DFT results

Crystal; Space group; System; Theory; Remark; Result
wurtzite GaN; P63mc; Li on Ga's site next to interstitial H, charge 0, spin 1/2, about Cs symmetry, nucleus: Ga with 4 N at 1.93 to 1.98 Å and 1 Li at 2.69 Å, 1.98 Å from the atom with the most spin; r2SCAN on HSE06 geometries; -; "e²qQ/h for ⁶⁹Ga 17.0 MHz; N↑ − N↓ in the atom's Voronoi cell -0.005 electrons"
ferroelectric orthorhombic HfO2; -; defect pair of a Mg-on-Hf substitution and H in an interstitial position, charge -1, C1 symmetry, local vibrational mode: the 2nd highest of 2, a bend or wag of H across its bond to O; PBEsol at r2SCAN's lattice; -; wave number within the harmonic approximation 878 cm⁻¹
ZnInGaO4; R3m; Sr-on-Ga substitution, ordered structure, charge state -1, phonon-carrier scattering neglected, directionally averaged; PBEsol (partly with r2SCAN force constants) + T-matrix and Boltzmann transport; "the same calculation in r2SCAN missed its lab check on dopants that give free carriers; the defect's scattering is probably a little low; the real, disordered material conducts heat much less well"; "lattice thermal conductivity (LTC) with 1 × 10^17 defects/cm^3 at T = 300 K 22.7 W/m-K; lattice thermal conductivity at 300 K for a defect concentration of 1 × 10¹⁸ cm⁻³ 22.6 W/m-K; phonon contribution to the thermal conductivity at 300 K with 1 × 10¹⁹ defects per cm³ 21.6 W/m-K; lattice thermal conductivity at 300 K for a defect concentration of 1 × 10²⁰ cm⁻³ 17.4 W/m-K; 300 K lattice thermal conductivity at a defect density of 1E21 cm-3 10.2 W/m-K"
the reaction SiH3Cl* → SiH2Cl* + H* on Si-terminated tetragonal WSi2(112) precovered with 16.9 F per nm²; -; 1.24 nm² cell; rev-vdW-DF2; "this method missed its lab check on clean surfaces' barriers; the layer has a lower arrangement that the search missed; the barrier may be too high, as the path starts above the reactants' lowest state; the surface itself rearranges; the layer rearranges into a higher form than its reference, and a lower one may exist; may include a further rebuilding of the surface"; saddle-point energy with respect to the gaseous reactant 2.17 eV
a-InGaZnO (In:Ga:Zn = 10:1:1) with one O atom replaced by Cl; -; at an O site with original In–O bond lengths of 2.01, 2.12 and 2.14 Å, E_F at the CBM, referenced to ½Cl2 and ½O2; HSE06 (relaxed in HSE06); "a learned potential made the glass; not checked against measurements; one site in one model; includes a lasting rearrangement of the glass"; defect formation energy E^f[X^q] for q = +1 0.91 eV
Y impurity at the bcc Mo Σ7 (321)[-111] symmetric tilt GB; -; solute on the most highly compressed Mo site, 0.93 nm² of boundary per solute atom; r²SCAN; this method missed its lab check; ΔE_seg (bulk Mo substitutional reference, negative = exothermic segregation) 0.09 eV
vacancy-compensated, anion-doped Pca2₁ Hf0.5Zr0.5O2 with N on 3.12% of anion sites and 1.56% of O sites empty; -; coherent with the (001) plane of the polar phase at 0% biaxial strain, in its own most stable orientation, one SQS supercell (Hf16Zr16O61N2); r2SCAN+rVV10; not checked against measurements; energy above the polar Pca2_1 film 0.0 meV per formula unit
theta-Al2O3; -; defect pair of a Ga-on-Al substitution and a Hf-on-Al substitution, charge 0, spin 1/2, on the Al site with 4 O at a mean 1.77 Å and the Al site with 6 O at a mean 1.93 Å, about C1 symmetry, nucleus: Ga with 4 O at 1.86 to 1.87 Å, part of the defect, 2.93 Å from the atom with the most spin; PBEsol on HSE06 geometries; "this charge is never the stable one; the isotropic part lacks core polarization"; "Fermi contact term for ⁶⁹Ga 752 MHz; Ga-69 dipolar hyperfine constant A_dip (A∥ = A_iso + 2A_dip) 25.3 MHz"
hydroxylated wurtzite ZnO(0001) with 5.6 bridging OH/nm²; -; "reaction O-H* + O-InMe2* → (O)2InMe* + CH4 (later ligand exchange; following O-H* + InMe3 → O-InMe2* + CH4; the grafted In is bonded to one O and one OH of the surface), 1.08 nm² supercell"; r2SCAN+rVV10; "may be largely strain; the polar slab has an unscreened field"; product-state bond length of the newly formed In–O bond 2.08 Å
beta-Ga2O3; C2/m; defect pair of a Ti-on-Ga substitution and the Ga vacancy, charge +1, spin 1/2, on the Ga site with 4 O at a mean 1.84 Å and the Ga site with 4 O at a mean 1.84 Å, about C2 symmetry, nucleus: Ga with 6 O at 1.92 to 2.10 Å, 1.99 Å from the atom with the most spin, mean of 4 alike; HSE06; "the ground state is unsure; may be spin-contaminated; the isotropic part lacks core polarization"; "⁶⁹Ga A-tensor eigenvalue of least magnitude -80.7 MHz; intermediate-magnitude principal value of the ⁶⁹Ga hyperfine tensor -81.0 MHz; largest-magnitude principal value of the ⁶⁹Ga hyperfine tensor -83.0 MHz"
RuCl2(CO)3 adsorbed on Ru(0001) with an Si precoverage of 12.6 nm⁻²; -; supercell area of 1.59 nm²; optB88-vdW//rev-vdW-DF2; "the same calculation in rev-vdW-DF2 missed its lab check on clean surfaces; the surface itself rearranges; an adsorbed state may be short-lived; it may split as it lands; the layer has a lower arrangement that the search missed; the search may have missed a lower arrangement of the layer; the clean surface's cell may differ in width"; adsorption energy penalty vs. the clean surface (positive = weaker binding) 1.62 eV
hexagonal BN; -; defect pair of an Al-on-B substitution and a Be-on-B substitution, at the measured lattice, charge -1, atom: Al with 4 N at 1.75 to 2.01 Å, part of the defect; HSE06 ΔSCF on r2SCAN geometries; such values missed their lab check, which had only other elements; Al 2p core-level binding energy shift relative to substitutional Al on the B site in charge state 0 -0.67 eV